We ran PBEsol on a substitutional In impurity at the Cd site (In$_{Cd}$) (4-fold site) in CdSc$_2$O$_4$ (R3m, rhombohedral) (1 in 4) and found that its substitution energy is 0.58 eV. We ran PBEsol on Te substituting for I (2-fold site) in TlAg2I3 (Cmcm) (1 in 12) and found that its substitution energy is 1.62 eV. We ran SevenNet-l3i5 (machine-learned potential) on a substitutional O impurity at the N site (O$_{N}$) (next to 1 Ge and 2 Si) in ordered Ge$_{0.5}$Si$_{2.5}$N$_4$ (I-4, tetragonal) (1 in 16) and found that its substitution energy is -0.90 eV. When a substitutional Mn impurity at the Co site (Mn$_{Co}$) in ε-cobalt monosilicide (1 in 16) is calculated with PBE, the substitution energy is 0.57 eV. When a substitutional Li impurity at the Ge site (Li$_{Ge}$) in a sheet of GeTiO$_3$ (1 in 6) is calculated with PBE (remark: doubtful: it includes the strain energy of another functional's geometry), the substitution energy is -0.89 eV. We ran LDA on a substitutional Bi impurity at the Sn site (Bi$_{Sn}$) in TiSnS$_4$ (P3m1, trigonal) (1 in 4) (remark: doubtful: it includes the strain energy of another functional's geometry) and found that its substitution energy is 1.66 eV. When B substituting for N in rock-salt TiN (Fm-3m) (1 in 16) is calculated with PBEsol, the substitution energy is 2.84 eV. We ran PET-OMAD-S (machine-learned potential) on a substitutional Sb impurity at the Ru site (Sb$_{Ru}$) in ruthenium dioxide (P4$_2$/mnm, tetragonal) (1 in 8) and found that its substitution energy is -0.33 eV. We ran PBE on a substitutional Pb impurity at the Cu site (Pb$_{Cu}$) in delafossite copper indium oxide (R-3m, rhombohedral) (1 in 7) and found that its substitution energy is 0.57 eV. We ran revPBE on P substituting for Si in Ge5Si (P3m1) (1 in 4) (remark: doubtful: it includes the strain energy of another functional's geometry) and found that its substitution energy is 0.24 eV. When a substitutional As impurity at the P site (As$_{P}$) (next to 2 Ga and 2 In) in In$_4$GaAlP$_6$ (Pm, monoclinic) (1 in 12) is calculated with PET-OMAD-S (machine-learned potential), the substitution energy is 0.05 eV. We ran r²SCAN on a substitutional Si impurity at the P site (Si$_{P}$) (next to 4 Al) in ordered Ga$_{0.2}$Al$_{0.8}$P (I-4, tetragonal) (1 in 15) (remark: doubtful: it includes the strain energy of another functional's geometry) and found that its substitution energy is 3.09 eV. We ran AM05 on Cu substituting for Co in fluorite-type CoSi2 (Fm-3m) (1 in 8) and found that its substitution energy is 1.50 eV. When a substitutional Zr impurity at the Hf site (Zr$_{Hf}$) in CaHfAs$_2$ (R-3m, rhombohedral) (under -0.5% of biaxial strain in the (0001) plane ({111} on the underlying cubic axes), 1 in 7) is calculated with PET-OMAD-S (machine-learned potential), the substitution energy is -0.14 eV. We ran revPBE on a substitutional Sb impurity at the Ge site (Sb$_{Ge}$) (site 1 of 7) in ordered Ge$_{0.7}$Si$_{0.3}$ (Cm, monoclinic) (1 in 21) (remark: doubtful: it includes the strain energy of another functional's geometry) and found that its substitution energy is 0.88 eV. We ran PET-OMAD-S (machine-learned potential) on a substitutional Ag impurity at the Ir site (Ag$_{Ir}$) in Ir$_2$Pd (I4/mmm, tetragonal) (1 in 18) and found that its substitution energy is 1.11 eV. We ran r²SCAN on a substitutional F impurity at the S site (F$_{S}$) (site 2 of 3) in TiSn$_3$S$_4$Se$_4$ (Cm, monoclinic) (1 in 8) and found that its substitution energy is -2.88 eV. We ran PBE on a substitutional P impurity at the Se site (P$_{Se}$) in palladium diselenide (Pa-3, cubic) (1 in 16) and found that its substitution energy is -0.16 eV. We ran PBEsol on Al substituting for Zn (site 5 of 6) in MgZn3O4 (P3m1) (1 in 18) (remark: doubtful) and found that its substitution energy is -2.79 eV. We ran LDA on a substitutional In impurity at the Sc site (In$_{Sc}$) in ScZnAlO$_4$ (R3m, rhombohedral) (1 in 4) and found that its substitution energy is 5.35 eV. We ran rev-vdW-DF2 on C substituting for N (4-fold site) in AlBN2 (Cm) (1 in 16) and found that its substitution energy is 3.93 eV. When a substitutional Br impurity at the Te site (Br$_{Te}$) in Sn$_3$Se$_2$Te (P-3m1, trigonal) (1 in 4) is calculated with PBEsol (remark: doubtful: it includes the strain energy of another functional's geometry), the substitution energy is -0.18 eV. When a substitutional Ge impurity at the Sn site (Ge$_{Sn}$) in vacancy-ordered double perovskite cesium tin(IV) iodide (1 in 4) is calculated with PBE, the substitution energy is 1.16 eV. We ran SevenNet-l3i5 (machine-learned potential) on a substitutional Ta impurity at the Nb site (Ta$_{Nb}$) in NbW$_2$CN$_2$ (P3m1, trigonal) (1 in 4) and found that its substitution energy is -0.13 eV. When a substitutional Ta impurity at the Hf site (Ta$_{Hf}$) in Hf$_2$CO (R-3m, rhombohedral) (1 in 14) is calculated with revPBE (remark: doubtful: it includes the strain energy of another functional's geometry), the substitution energy is 1.30 eV. We ran PBE+D3 on Bi substituting for Te in Zn2SeTe (P-4m2) (1 in 8) (remark: doubtful: it includes the strain energy of another functional's geometry) and found that its substitution energy is 2.07 eV. We ran vdW-DF-cx on a substitutional La impurity at the Ca site (La$_{Ca}$) in novgorodovaite (CaCH$_2$O$_3$Cl) (1 in 4) (remark: doubtful: it includes the strain energy of another functional's geometry) and found that its substitution energy is 0.25 eV. We ran PBE+D3(BJ) on a substitutional N impurity at the Se site (N$_{Se}$) (site 1 of 3) in nevskite (bismuth monoselenide) (1 in 18) and found that its substitution energy is 2.37 eV. We ran LDA on Ga on a lattice site (Ga$_{Ge}$) in germanium (P-3m1, trigonal) (1 in 36) (remark: doubtful: it includes the strain energy of another functional's geometry) and found that its substitution energy is -0.05 eV. When a substitutional N impurity at the S site (N$_{S}$) in ordered GaTe$_{0.25}$Se$_{0.5}$S$_{0.25}$ (P3m1, trigonal) (1 in 4) is calculated with PBE+D3(BJ), the substitution energy is 2.39 eV. We ran PBEsol on a substitutional Se impurity at the N site (Se$_{N}$) in wurtzite aluminum nitride (P6$_3$mc, hexagonal) (under +0.75% of biaxial strain in the (0001) plane, 1 in 18) and found that its substitution energy is 5.75 eV. We ran PBEsol on a substitutional As impurity at the S site (As$_{S}$) (site 3 of 4) in Zn$_3$Al$_2$S$_6$ (R3, rhombohedral) (1 in 18) and found that its substitution energy is 2.56 eV.